First-principles data

F on O's site next to La on Hf's site in HfO2 (space group Pca21) (in its lowest form at each charge) was studied in DFT-HSE06 (remark: not checked against measurements), where its lowest principal value of the force dipole tensor at defect charge q = 0 (positive when it dilates the crystal) equals 15.8 eV, its middle principal value of the elastic dipole tensor P_ij at q = 0 (positive = expands the crystal) equals 17.0 eV and its maximum eigenvalue of the elastic dipole tensor P_ij for q = 0 (positive = expansive) equals 24.6 eV. Within DFT-HSE06, the Ga–Li complex (Ga_Ge–Liᵢ) in α-germanium (in its lowest form at each charge) is found to have a lowest principal value of the force dipole tensor at defect charge q = 0 (positive when it dilates the crystal) of 3.2 eV, a middle principal value of the elastic dipole tensor P_ij at q = 0 (positive = expands the crystal) of 3.2 eV and a maximum eigenvalue of the elastic dipole tensor P_ij for q = 0 (positive = expansive) of 3.8 eV. Within DFT-HSE06, the Zn–vacancy complex (ZnCa–VCa) in cubic calcium fluoride (in the lowest form on its migration path) (remark: a rival form or path lies close; not checked against measurements) is found to have a lowest diagonal component of the elastic dipole tensor in its principal axes, for charge state -2 and a Fermi level at the valence band edge (positive if it swells the crystal) of 5.3 eV, a middle eigenvalue of the elastic dipole tensor, charge state -2, E_F at the valence band maximum (positive for lattice expansion) of 7.1 eV and a highest elastic dipole principal value for the defect with charge -2, Fermi level at the top of the valence band (expansion positive) of 8.2 eV. Within DD-r2SCAN, the O–Ti complex (ON–TiAl) in w-aluminum nitride (in its lowest form at each charge) (remark: not checked against measurements) is found to have a lowest diagonal component of the elastic dipole tensor in its principal axes, for charge state +1 and a Fermi level at the valence band edge (positive if it swells the crystal) of 3.3 eV, a middle eigenvalue of the elastic dipole tensor, charge state +1, E_F at the valence band maximum (positive for lattice expansion) of 4.3 eV and a highest elastic dipole principal value for the defect with charge +1, Fermi level at the top of the valence band (expansion positive) of 6.4 eV. The Mg–K complex (Mg_Si–Kᵢ) in α-quartz silicon dioxide (in its lowest form at each charge) was studied in DFT-HSE06 (remark: the supercell may bias an open shell's anisotropy; depends on the cell's size; not checked against measurements), where its lowest principal value of the force dipole tensor at defect charge q = 0 (positive when it dilates the crystal) equals 4.2 eV, its middle principal value of the elastic dipole tensor P_ij at q = 0 (positive = expands the crystal) equals 5.5 eV and its maximum eigenvalue of the elastic dipole tensor P_ij for q = 0 (positive = expansive) equals 17.6 eV. Within DFT-HSE06, the Si–vacancy complex (SiGa–VGa) in wurtzite gallium(III) nitride (space group P6₃mc, hexagonal) (in its lowest form at each charge) (remark: not checked against measurements) is found to have a lowest diagonal component of the elastic dipole tensor in its principal axes, for charge state -1 and a Fermi level at the valence band edge (positive if it swells the crystal) of -6.0 eV, a middle eigenvalue of the elastic dipole tensor, charge state -1, E_F at the valence band maximum (positive for lattice expansion) of -2.8 eV and a highest elastic dipole principal value for the defect with charge -1, Fermi level at the top of the valence band (expansion positive) of -1.2 eV. A Ge interstitial (Geᵢ) in zircon (ZrSiO₄) (in the lowest form on its migration path) was studied in DFT-r2SCAN (remark: a rival form or path lies close; not checked against measurements), where its lowest principal value of the force dipole tensor at defect charge q = 0 (positive when it dilates the crystal) equals 13.2 eV, its middle principal value of the elastic dipole tensor P_ij at q = 0 (positive = expands the crystal) equals 19.1 eV and its maximum eigenvalue of the elastic dipole tensor P_ij for q = 0 (positive = expansive) equals 26.2 eV. Pt on Ga's site in CuAu-I ordered InGaAs2 (space group P-4m2) (an ordered alloy, in its lowest form at each charge) was studied in DFT-HSE06 (remark: the spin is unsure; not checked against measurements), where its lowest diagonal component of the elastic dipole tensor in its principal axes, for charge state +1 and a Fermi level at the valence band edge (positive if it swells the crystal) equals -6.1 eV, its middle eigenvalue of the elastic dipole tensor, charge state +1, E_F at the valence band maximum (positive for lattice expansion) equals -4.5 eV and its highest elastic dipole principal value for the defect with charge +1, Fermi level at the top of the valence band (expansion positive) equals 7.7 eV. Within DFT-r2SCAN, Se on Si's site next to Te on Si's site in diamond cubic Si (space group Fd-3m) (in its lowest form at each charge) is found to have a lowest diagonal component of the elastic dipole tensor in its principal axes, for charge state +1 and a Fermi level at the valence band edge (positive if it swells the crystal) of 8.4 eV, a middle eigenvalue of the elastic dipole tensor, charge state +1, E_F at the valence band maximum (positive for lattice expansion) of 8.4 eV and a highest elastic dipole principal value for the defect with charge +1, Fermi level at the top of the valence band (expansion positive) of 15.6 eV. Within DD-r2SCAN, the C–Ga complex (CO–GaIn) in c-indium(III) oxide (in its lowest form at each charge) (remark: not checked against measurements) is found to have a lowest diagonal component of the elastic dipole tensor in its principal axes, for charge state +2 and a Fermi level at the valence band edge (positive if it swells the crystal) of 3.0 eV, a middle eigenvalue of the elastic dipole tensor, charge state +2, E_F at the valence band maximum (positive for lattice expansion) of 9.7 eV and a highest elastic dipole principal value for the defect with charge +2, Fermi level at the top of the valence band (expansion positive) of 20.5 eV. Within DFT-HSE06, N on O's site next to N on O's site in θ-Al2O3 (space group C2/m) (in its lowest form at each charge) (remark: not checked against measurements) is found to have a lowest principal value of the force dipole tensor at defect charge q = 0 (positive when it dilates the crystal) of -9.3 eV, a middle principal value of the elastic dipole tensor P_ij at q = 0 (positive = expands the crystal) of 7.9 eV and a maximum eigenvalue of the elastic dipole tensor P_ij for q = 0 (positive = expansive) of 10.7 eV. The Sc–Ti complex (ScMg–TiMg) in rock-salt magnesia (in its lowest form at each charge) was studied in DFT-r2SCAN (remark: the supercell may bias an open shell's anisotropy; not checked against measurements), where its lowest principal value of the force dipole tensor at defect charge q = 0 (positive when it dilates the crystal) equals 4.8 eV, its middle principal value of the elastic dipole tensor P_ij at q = 0 (positive = expands the crystal) equals 9.9 eV and its maximum eigenvalue of the elastic dipole tensor P_ij for q = 0 (positive = expansive) equals 11.8 eV.